Q: What does DFT-LDA give for Ni5Ge3 in C2/c (+2% uniaxial strain along [001])?
A: The computed band gap is 0.00 eV.

Task: estimate the optB88-vdW result for ZnB4Sn in Pmmm.
Answer: density of states within about 0.2 eV of the Fermi level 0.253 states/eV per atom

Task: estimate the DFT-LDA result for Ba2ZrTiO6 in Fm-3m.
Answer: volume 13.2 Å³ per atom

Task: estimate the DFT-LDA result for thortveitite-type In2Ge2O7 (+3% biaxial strain in the (001) plane, other dimensions held).
Answer: computed band gap 1.29 eV
In experiments on unstrained In2Ge2O7 (C2/m), the band gap is 4.43 eV.